Computed values

## CuPbP₂ in I4̄2d, #122
DFT (PBE) results
density: 6.018 g/cm3
avg. NN distance rNN: 2.381 Å
cell length a: 5.650 Å
c lattice constant: 11.50 Å
mean distance between the lead site and the 4 closest atoms: 2.669 Å

## Ga₂AlP₃ in P3m1, #156
DFT (PBEsol) results
density: 3.548 g/cm3
avg. NN distance rNN: 2.358 Å
cell length a: 3.854 Å
c lattice constant: 9.438 Å
mean distance between the phosphorus site and the 4 closest atoms: 2.360 Å

## Hg₂AsBr in P3m1, #156
DFT (PBEsol) results
density: 7.354 g/cm3
avg. NN distance rNN: 2.645 Å
cell length a: 4.462 Å
c lattice constant: 7.281 Å
mean first-shell distance at the Hg site: 2.723 Å

## GeHf₃C₃Sn in R3m, #160
DFT (PBEsol) results
density: 9.002 g/cm3
avg. NN distance rNN: 2.190 Å
cell length a: 3.470 Å
c lattice constant: 40.48 Å
mean first-shell distance at the Hf site: 2.128 Å